DFT results

PBEsol predicts that the hcp yttrium(0001) surface in P63/mmc (8.4 Å film) has a mean nearest-neighbour (NN) spacing of 3.434 angstrom, a slab thickness between the outermost nuclei of 5.472 angstrom and a shortest nearest-neighbor distance of 3.434 angstrom.
PBE predicts that a (001)-oriented slab of AuCuSn (about 13 Å thick, with Sb for the outermost Sn) has a mean nearest-neighbour (NN) spacing of 2.747 angstrom, a thickness d from the bottommost to the topmost atom of 10.69 angstrom and a distance from a substituted site to the nearest host atom in the film of 2.923 angstrom.
PBEsol gives a (010)-oriented slab of MoTa (about 14 Å thick ({110} on the underlying cubic axes), with Nb for the outermost Ta) a mean nearest-neighbour (NN) spacing of 2.715 angstrom, a thickness d from the bottommost to the topmost atom of 11.55 angstrom and a distance from a substituted site to the nearest host atom in the film of 2.740 angstrom.
r2SCAN predicts that the AsCV2 MAX phase(11-20) surface (4.6 Å film) has a mean nearest-neighbour (NN) spacing of 2.106 angstrom, a slab thickness between the outermost nuclei of 3.814 angstrom and a shortest nearest-neighbor distance of 1.960 angstrom.
PBEsol predicts that the (11-20) surface of Sn4GeSeTe4 in R3m (6.5 Å film) has a mean nearest-neighbour (NN) spacing of 2.775 angstrom, a slab thickness between the outermost nuclei of 4.324 angstrom and a shortest nearest-neighbor distance of 2.560 angstrom.
PBE+D3(BJ) gives a free-standing 2D crystal of S4Se2Sn3 in C2/m (2 layers) a mean nearest-neighbour (NN) spacing of 2.605 angstrom, a thickness d from the bottommost to the topmost atom of 9.239 angstrom and an average spacing between neighboring layers of 5.924 angstrom.
PBE gives the (11-20) surface of GaAlP2 in P3m1 (5.8 Å film) a mean nearest-neighbour (NN) spacing of 2.347 angstrom, a slab thickness between the outermost nuclei of 4.254 angstrom and a shortest nearest-neighbor distance of 2.317 angstrom.
r2SCAN predicts that the AlAs3GaIn(11-20) surface in P3m1 (4.1 Å film) has a mean nearest-neighbour (NN) spacing of 2.430 angstrom, a slab thickness between the outermost nuclei of 2.830 angstrom and a shortest nearest-neighbor distance of 2.390 angstrom.
PBEsol predicts that the fluorite-type cobalt disilicide(110) surface in Fm-3m (7.5 Å film) has a mean nearest-neighbour (NN) spacing of 2.286 angstrom, a slab thickness between the outermost nuclei of 5.691 angstrom and a shortest nearest-neighbor distance of 2.283 angstrom.
r2SCAN gives the (010) surface of MgCdHgTe3 in Imm2 (9.2 Å film) a mean nearest-neighbour (NN) spacing of 2.775 angstrom, a slab thickness between the outermost nuclei of 7.456 angstrom and a shortest nearest-neighbor distance of 2.739 angstrom.
PBEsol predicts that the Br6OsRb2(111) surface in Fm-3m (6.0 Å film) has a mean nearest-neighbour (NN) spacing of 2.702 angstrom, a slab thickness between the outermost nuclei of 2.880 angstrom and a shortest nearest-neighbor distance of 2.480 angstrom.
PBEsol gives a (111) film of Ag3In (about 10 Å thick, with Au for the outermost In) a mean nearest-neighbour (NN) spacing of 2.860 angstrom, a thickness d from the bottommost to the topmost atom of 7.062 angstrom and a distance from a substituted site to the nearest host atom in the film of 2.848 angstrom.